First-principles data

W2PrB6 [Immm] by PBE → mass per unit volume 9.84 g/cc, Fermi-level density of states 0.26 per eV per atom